Simulation summary

amorphous HfO2 with 6.7 OH per 100 Å² of surface, ZrCl4 adsorbed on a full inhibitor layer of aniline (bound by aniline + OH* → C6H6N* + H2O; 4.2 per nm²), less one molecule per cell,, 1.19 nm² periodic slab, gas held at 10 Pa
functional: transition-state theory on rev-vdW-DF2//r²SCAN+rVV10
remark: not checked against measurements; one patch of a glass that a learned potential made; with estimated vibrations
log10 of the equilibrium fractional coverage by the intact molecule at 250 °C, ignoring reactions: -1.6

bare Ru(0001), H2O adsorbed on a full inhibitor layer of butyl(dimethylamino)dimethylsilane (bound by SiMe2(nBu)(NMe2) → SiC8H20N* + ½ H2; 1.9 per nm²), 1.57 nm² cell, gas at 10 Pa
functional: transition-state theory on optB88-vdW//r²SCAN+rVV10
remark: r2SCAN+rVV10 missed its lab check on layers' densities and losses
log10 of the equilibrium fractional coverage by the intact molecule at 250 °C, ignoring reactions: -8.7

W(110) (clean surface), AlCl3 adsorbed on a full inhibitor layer of aniline (bound by aniline → C6H6N* + ½ H2; 2.7 per nm²), less one molecule per cell,, 1.48 nm² periodic slab, gas held at 10 Pa
functional: transition-state theory on r²SCAN+rVV10
remark: not checked against measurements; with estimated vibrations
log10 of the equilibrium fractional coverage by the intact molecule at 250 °C, ignoring reactions: 0.0

bare TiN(100) surface, H2 adsorbed on a full inhibitor layer of ethanethiol (bound by EtSH → C2H5S* + ½ H2; 5.0 per nm²), 1.78 nm² periodic slab, gas held at 10 Pa
functional: transition-state theory on rev-vdW-DF2//r²SCAN+rVV10
remark: r2SCAN+rVV10 missed its lab check on layers' densities and losses
log10 of the equilibrium fractional coverage by the intact molecule at 250 °C, ignoring reactions: -10.7